First-principles data

Within r2SCAN on r2SCAN+rVV10 geometries, intact adsorbed H2O on dehydrated amorphous SiO2 surface exposing strained silicon atoms and bearing 1.4 free OH groups per square nanometer (areal coverage of 0.69 per square nanometer) (remark: one small patch, and a learned potential made the glass; the surface is metastable, as it has a lower form; at best metastable, as a reacted form is lower) is found to have a vacuum-level shift upon adsorption (vs. the adsorbate-free surface) of -0.46 eV.